Computed values

Calculations on Cl in dilute solid solution in NbZr5C6 [C2/m] with r²SCAN yield a heat of solution of Cl on C's site of -0.50 eV, a heat of solution of Cl on C's site at saturation of 2.19 eV and a change of volume by one atom of Cl on C's site of 10.6 Å³.

Calculations on ordered In0.125Ga0.875As [F-43m] with HSE yield a volume of 24 Å³/atom.